Computed values

MeSH adsorbed on bare Cu(111), coverage 1.14 per nm², intact
functional: rev-vdW-DF2
remark: the same calculation in r2SCAN+rVV10 missed its lab check
adsorption energy (negative if bound): -0.71 eV

benzaldehyde adsorbed on Ru(0001), with a quarter layer of O in hcp hollows (2×2), coverage 0.99 per nm², intact
functional: r²SCAN+rVV10
remark: not checked against measurements; a bond of the surface opens
adsorption energy (negative if bound): -1.89 eV

SiH4 adsorbed on fluorinated MgO(111), with 13.1 bridging F per nm², coverage 1.09 per nm², intact
functional: ωB97M-V//r²SCAN+rVV10
remark: not checked against measurements
adsorption energy (negative if bound): -0.18 eV

CoCl2 adsorbed on Co(0001)
functional: r²SCAN+rVV10//rev-vdW-DF2
remark: the same calculation in rev-vdW-DF2 missed its lab check
adsorption energy (negative if bound): -3.11 eV
formation energy (against Co(s), HCl(g) and H2(g)): -2.20 eV

SiMe2(NMe2)2 adsorbed on hydroxylated anatase TiO2(001), with 4.7 terminal OH per nm², coverage 0.78 per nm², intact
functional: rev-vdW-DF2//r²SCAN+rVV10
remark: not checked against measurements; the real surface's reconstruction is left out; at best metastable, as a reacted form is lower in r2SCAN+rVV10
adsorption energy (negative if bound): -0.72 eV

AlCl3 on 1 ML H-capped 4H-SiC(000-1) (one H atop each top C), coverage 1.02 per nm², intact
functional: r²SCAN+rVV10
remark: not checked against measurements; counts from the monomer, though the vapour can be largely dimers
adsorption energy (negative if bound): -0.47 eV

PhSH adsorbed on Si(100)-(2×1), with one Cl on each dimer atom, coverage 0.85 per nm², intact
functional: r²SCAN+rVV10
remark: not checked against measurements
adsorption energy (negative if bound): -0.38 eV

acetic acid adsorbed on hydroxylated monoclinic HfO2(001), with 7.6 bridging OH per nm², coverage 0.95 per nm², intact
functional: RPBE-D3//r²SCAN+rVV10
remark: not checked against measurements; at best metastable, as a reacted form is lower in r2SCAN+rVV10
adsorption energy (negative if bound): -1.03 eV

AlCl3 adsorbed on bare Mo(110), coverage 0.89 per nm², intact
functional: rev-vdW-DF2
remark: the same calculation in r2SCAN+rVV10 missed its lab check; counts from the monomer, though the vapour can be largely dimers; at best metastable, as a reacted form is lower in r2SCAN+rVV10
adsorption energy (negative if bound): -2.54 eV

SiBr4 adsorbed on a β-Si3N4(0001) surface terminated with 6.0 NH2 nm⁻² and 6.0 NH nm⁻², coverage 0.67 per nm², intact
functional: ωB97M-V//r²SCAN+rVV10
remark: not checked against measurements
adsorption energy (negative if bound): -0.48 eV

NO adsorbate on the clean (111) surface of rhodium, coverage 1.01 per nm², intact
functional: RPBE
remark: the same calculation in r2SCAN+rVV10 missed its lab check
adsorption energy (negative if bound): -2.04 eV

single oxygen atom adsorbed on the clean α-Al2O3(1-102) surface, coverage 0.82 per nm²
functional: RPBE-D3//r²SCAN+rVV10
remark: not checked against measurements
adsorption energy (negative if bound): -1.80 eV
adsorption energy (against half a free O2 molecule): 1.09 eV

EtSH adsorbed on amorphous SiO2 with 4.1 Si-CH3 per nm², coverage 0.69 per nm², intact
functional: r²SCAN+rVV10
remark: not checked against measurements; one small patch, and a learned potential made the glass
adsorption energy (negative if bound): -0.51 eV

ZnEt2 adsorbed on Ge(100)-(2×1), with one H on each dimer atom, coverage 0.78 per nm², intact
functional: HSE06-D3//r²SCAN+rVV10
remark: not checked against measurements; at best metastable, as a reacted form is lower in r2SCAN+rVV10
adsorption energy (negative if bound): -0.69 eV

HNMe2 adsorbed on hydroxylated β-Ga2O3(010), with 5.8 terminal OH and 5.8 bridging OH per nm², coverage 0.73 per nm², intact
functional: HSE06-D3//r²SCAN+rVV10
remark: not checked against measurements
adsorption energy (negative if bound): -1.18 eV

SiH4 on CH2CHCH2-covered, Si-terminated CoSi2(111) (CH2CHCH2 coverage 6.3 nm⁻²), 1.12 nm² cell
functional: r²SCAN+rVV10//rev-vdW-DF2
remark: the same calculation in rev-vdW-DF2 missed its lab check on clean surfaces; the surface itself rearranges; the search may have missed a lower arrangement of the layer
adsorption energy (negative if bound): -0.26 eV
change in adsorption energy from the clean surface (positive if weaker): -0.06 eV

B2H6 adsorbate on the clean (110) surface of tungsten, coverage 0.88 per nm², intact
functional: RPBE
remark: the same calculation in r2SCAN+rVV10 missed its lab check; partly dissociated, with a bond stretched by over 18%; at best metastable, as a reacted form is lower in r2SCAN+rVV10
adsorption energy (negative if bound): -0.76 eV

CH3/(2×2)-O/Ir(111) with a quarter monolayer of fcc-site O, coverage 0.98 per nm², intact
functional: vdW-DF2
remark: not checked against measurements
adsorption energy (negative if bound): -1.87 eV

EtI adsorbed on amorphous Si2N2O with 1.7 NH2, 3.4 OH and 3.4 NH per nm², coverage 0.85 per nm², intact
functional: HSE06-D3//r²SCAN+rVV10
remark: not checked against measurements; one small patch, and a learned potential made the glass; the surface is metastable, as it has a lower form
adsorption energy (negative if bound): -0.65 eV

SiH3(NMe2) adsorbed on TiN(111), with a full layer of O in the places of the next N, coverage 1.08 per nm², intact
functional: rev-vdW-DF2
remark: not checked against measurements; an idealized termination; a bond of the surface opens
adsorption energy (negative if bound): -0.85 eV

Ni(Me-amd)2 adsorbed on Ni-terminated δ-Ni2Si(100) (axes b < a < c), Me-amd: N,N'-dimethylacetamidinate
functional: RPBE//rev-vdW-DF2
remark: the same calculation in rev-vdW-DF2 missed its lab check
adsorption energy (negative if bound): -1.92 eV
formation energy (against Ni(s), CH4(g), NH3(g) and H2(g)): 10.18 eV

CH3NCH2/t-MoSi2(112) (Si-terminated)
functional: r²SCAN+rVV10//rev-vdW-DF2
remark: the same calculation in rev-vdW-DF2 missed its lab check
adsorption energy (negative if bound): -1.82 eV
formation energy (against CH4(g), NH3(g) and H2(g)): 1.67 eV

BCl3/h-BN (freestanding monolayer), coverage 0.74 per nm², intact
functional: r²SCAN+rVV10
remark: not checked against measurements
adsorption energy (negative if bound): -0.36 eV

H2O/AlN(10-10)-(NH2,H) with one NH2 on every top Al and one H on every top N, coverage 1.08 per nm², intact
functional: ωB97M-V//r²SCAN+rVV10
remark: not checked against measurements
adsorption energy (negative if bound): -0.53 eV